compound & space group & system & method & result \\
\hline
Pt$_3$Co$_7$ & C2/m, monoclinic & - & r2SCAN & average volume per atom 12.4 Å³/atom \\
orthorhombic yttrium orthochromite & - & - & r2SCAN & phonon mean free path at 50% cumulative lattice thermal conductivity at 300 K (BTE, r2SCAN) 64.4 nm; Γ$_{4ph}$/Γ$_{total}$ of heat-carrying phonons at 300 K (r2SCAN, BTE) 5.3 % \\
tristrontium aluminate (Sr$_3$Al$_2$O$_6$) & C2/c, monoclinic & - & HSE06 & high-frequency dielectric constant ε$_∞$ 3.02; lowest zone-center optical phonon frequency 74 cm^-1; highest zone-centre phonon wavenumber with the longitudinal-optical (LO) correction 872 cm^-1 \\
titanium monophosphide (TiP) & Fm$\bar{3}$m, cubic & - & r2SCAN & computed E$_g$ 0.00 eV \\
CdSn2As2 & R-3m & - & the bands' velocities (r2SCAN, with PBEsol's spin-orbit correction) & bare plasma frequency from the r2SCAN functional, after any correction for spin-orbit effects 4.93 eV \\
copper germanium sulphide (Cu$_2$GeS$_3$) & Imm2, orthorhombic & (011) surface & r2SCAN & E$_{surf}$ 0.47 J m-2 \\
Rh$_6$VMg$_5$ & Cmmm, orthorhombic & - & r2SCAN & 300 K resistivity of 8-nm-wide square nanowires from r2SCAN, corrected for spin-orbit interaction where applicable 19.7 micro-ohm cm; Drude momentum relaxation time of electrons at 300 K in r2SCAN, with any spin-orbit coupling correction included 19.9 fs; r2SCAN Ziman electron-phonon resistivity at 77 K, SOC-corrected where applicable 1.59 micro-ohm cm; bare plasma frequency from the r2SCAN functional, after any correction for spin-orbit effects 4.79 eV; temperature coefficient of the phonon-limited resistivity at 300 K (r2SCAN, with any spin-orbit correction) 0.366 % per K; resistivity anisotropy ρ$_{max}$/ρ$_{min}$ 1.19 \\
Sb$_3$TeS$_2$(0001) & P$\bar{3}$m1, trigonal & - & r2SCAN+rVV10 & workfunction 4.34 eV \\
K5Sb2P2 & C2/m & - & r2SCAN & plasma frequency ω$_p$ along a 0.44 eV; ω$_p$,b 1.91 eV; c-axis plasma frequency 0.62 eV \\
CdBaPF & P4/nmm, tetragonal & - & r2SCAN & net magnetic moment μ 0.00 μB per atom \\
ZnAl2Si & P4/mmm & (110) surface & r2SCAN+rVV10 & workfunction 4.45 eV \\
2H-barium nickel trioxide & P6$_3$/mmc, hexagonal & - & r2SCAN & ΔH$_f$ -1.96 eV per atom \\